Formula & System & Theory & Mean number of bonds to the surface [per molecule] & Mean bond length from the molecule's O to the surface's Rh [Å] \\
\hline
clean Rh(111) single-crystal surface & ordered monolayer of the carboxylic acid C13H10O2 (R-COOH → RCOO* + ½ H2, R = biphenyl-4-yl), 3.22 molecules per nm², 1 per cell & rev-vdW-DF2 & 2 & 2.08 \\